Calculated properties

## rhombohedral Re3SnS4Te4 (R3m), Se substituting for S (next to 3 Re), 1 in 16
PET-OMat-S (machine-learned potential) results
ΔE_sub: 0.37 eV

## monoclinic Y3Ag2Al7 (C2/m), Zn substituting for Al (6-fold site), 1 in 21
DFT (LDA) results
remark: doubtful: it includes the strain energy of another functional's geometry
ΔE_sub: 0.23 eV